Computed values

## Sn₃HfO₈ (Pmm2, orthorhombic)
vdW-DF-cx results
remark: doubtful: it includes the strain energy of another functional's geometry
formation energy per atom: -2.1 eV/atom

## TiZrHfN₃ (I4mm, tetragonal)
SevenNet-l3i5 (machine-learned potential) results
formation energy per atom: -1.7 eV/atom

## InBAsN (R3m, rhombohedral)
PET-OMat-S (machine-learned potential) results
remark: doubtful: it includes the strain energy of another functional's geometry
formation energy per atom: -0.1 eV/atom

## InSc₂N₃ (C2/m, monoclinic), ordered C2/m structure with 44% unlike-atom pairs
DFT-PBEsol results
remark: doubtful: it includes the strain energy of another functional's geometry
formation energy per atom: -1.3 eV/atom

## Al₃InO₆ (R3, rhombohedral)
PBE+D3(BJ) results
remark: doubtful: it includes the strain energy of another functional's geometry
formation energy per atom: -2.7 eV/atom

## In3GaP2As2 (Cm)
DFT-PBE results
formation energy per atom: -0.3 eV/atom

## Cu₃NiPt₂ (P3̄m1, trigonal)
MACE-MPA-0 (machine-learned potential) results
formation energy per atom: -0.1 eV/atom

## PbSiC₂ (R3m, rhombohedral)
SevenNet-0 (machine-learned potential) results
formation energy per atom: 0.9 eV/atom

## Sn2GeAs4 (P21/m)
DFT-PBE results
formation energy per atom: 0.2 eV/atom

## Os₂TaMgC₄ (P4mm, tetragonal)
DFT-PBE results
formation energy per atom: 0.5 eV/atom

## Sn₂ZrBa₃O₉ (P3̄m1, trigonal)
DFT-PBEsol results
formation energy per atom: -2.7 eV/atom

## Al₃AsSb₂ (P3m1, trigonal)
PW91 results
remark: doubtful: it includes the strain energy of another functional's geometry
formation energy per atom: -0.3 eV/atom

## Ta₃ZrSi₄ (Pmm2, orthorhombic)
DFT (LDA) results
formation energy per atom: -0.4 eV/atom

## WSe2, sheet
PET-OMat-S (machine-learned potential) results
formation energy per atom: -0.5 eV/atom

## CaBaPI (Pmm2, orthorhombic)
DFT-r2SCAN results
formation energy per atom: -1.4 eV/atom

## Ba2SnTiO6 (Pmm2)
DFT-PBE results
formation energy per atom: -2.7 eV/atom

## GeOS (P4/nmm, tetragonal)
PBE+D3(BJ) results
formation energy per atom: -0.4 eV/atom

## AlB₇N₈ (Imm2, orthorhombic)
DFT-PBEsol results
remark: doubtful: it includes the strain energy of another functional's geometry
formation energy per atom: -1.1 eV/atom

## ZrTiC₂ (P4/mmm, tetragonal)
DFT-PBE results
formation energy per atom: -0.8 eV/atom

## ZrHf₄CN₄ (R3m, rhombohedral)
SevenNet-l3i5 (machine-learned potential) results
formation energy per atom: -1.7 eV/atom

## SnWO5 (Pmn21)
revTPSS results
remark: doubtful: it includes the strain energy of another functional's geometry
formation energy per atom: -1.7 eV/atom

## Ni₂CaO₄ (I4₁/a, tetragonal)
DFT-r2SCAN results
remark: doubtful: it includes the strain energy of another functional's geometry
formation energy per atom: -1.7 eV/atom

## In₂GaP₂As (P3m1, trigonal)
DFT (LDA) results
formation energy per atom: -0.2 eV/atom

## SnCdSeTe (R3m, rhombohedral)
DFT (LDA) results
remark: doubtful: it includes the strain energy of another functional's geometry
formation energy per atom: -0.3 eV/atom

## Na2IrO3 (C2/m)
rSCAN results
remark: doubtful: it includes the strain energy of another functional's geometry
formation energy per atom: -1.4 eV/atom

## Pd2Ni2GeSi3 (Pm)
SevenNet-l3i5 (machine-learned potential) results
formation energy per atom: -0.5 eV/atom

## high-temperature clinoenstatite (MgSiO3) (C2/c)
PBE+D3(BJ) results
formation energy per atom: -2.9 eV/atom
experiment: MgSiO3 (enstatite (orthorhombic), Pbca): formation enthalpy = -1546.8 kJ/mol (298.15 K)

## TaSbS₅ (Cmcm, orthorhombic)
DFT-PBEsol results
formation energy per atom: 0.0 eV/atom

## TaNbP2 (P-6m2)
DFT-PBE results
remark: doubtful: it includes the strain energy of another functional's geometry
formation energy per atom: -1.0 eV/atom

## Hf₂CaBaO₆ (I4̄2m, tetragonal)
DFT-PBE results
formation energy per atom: -3.3 eV/atom

## MnNbO4 (Cmmm)
DFT-PBE results
remark: not the ground state; doubtful: it includes the strain energy of another functional's geometry
formation energy per atom: -2.2 eV/atom

## CsCl-type PdLi (Pm3̄m, cubic)
WC results
formation energy per atom: -0.4 eV/atom